| crystal | case | theory | remark | Rice-Wang change in the work of separation per solute atom (negative if embrittling) (solute at its most stable site on either fracture surface) [eV] |
|---|---|---|---|---|
| O at the Σ7 (321)[-111] symmetric tilt grain boundary in bcc Mo | one solute atom per 0.93 nm² | PBEsol | only its sign in r2SCAN was checked against measurements | -1.69 |